First-principles data

α-cristobalite SiO2(101) with 4.9 single silanols per nm², etch step (*O)SnF3 + H2O(g) → *OH + SnF3(OH)(g) (H2O breaking the last Sn-O back bond; once the site has reacted with 2 HF; Sn in place of the reacting Si atom; the site also has a dative bond to *OH), 1.63 nm² cell
functional: HSE06-D3(BJ)//r2SCAN+rVV10
remark: r2SCAN+rVV10 missed its lab check on barriers; a higher saddle may lie on the way; other bonds change too; the saddle may be that of another motion
activation barrier (from the adsorbed state): 0.82 eV
transition-state energy (relative to the separated reactants): -0.12 eV
reverse barrier (from an intermediate): 0.53 eV

Ge(111), with one F on each top Ge atom, etch step (*Ge)3GeF + H2O(g) → (*Ge)3Ge(OH) + HF(g) (H2O replacing F), 1.25 nm² cell
functional: HSE06-D3(BJ)//r2SCAN+rVV10
remark: r2SCAN+rVV10 missed its lab check on barriers
activation barrier (from the adsorbed state): 0.68 eV
transition-state energy (relative to the separated reactants): 0.23 eV
reverse barrier (from the adsorbed products): 0.48 eV
overall barrier (largest rise from any state to a later one, desorption included): 0.68 eV

(001)-oriented Si with an otherwise Cl-saturated 2×1 surface reconstruction, reaction Si3H8(g) → Si3H7* + H* (dissociative adsorption) at the two atoms of one dimer (bare Si and bare Si), 2.36 nm² supercell
functional: RPBE//r2SCAN+rVV10
remark: r2SCAN+rVV10 missed its lab check on barriers
activation barrier (from the adsorbed state): 0.23 eV
transition-state energy (relative to the separated reactants): 0.41 eV
reverse barrier: 1.96 eV
overall barrier (largest rise from any state to a later one): 0.41 eV

β-Si3N4(0001) surface terminated with 6.0 F and 6.0 NH per nm², ligand transfer F* + Si(CH3)3(NMe2) → NMe2* + SiF(CH3)3, which hands NMe2 to a top Si atom (originally bonded to 3 N and 1 F), 1.50 nm² surface cell
functional: ωB97M-V//r2SCAN+rVV10 with a CCSD(T) cluster correction
remark: r2SCAN+rVV10 missed its lab check on barriers
activation barrier (from the adsorbed state): 2.20 eV
transition-state energy (relative to the separated reactants): 1.64 eV
reverse barrier (from the adsorbed products): 2.36 eV
overall barrier (largest rise from any state to a later one, desorption included): 2.20 eV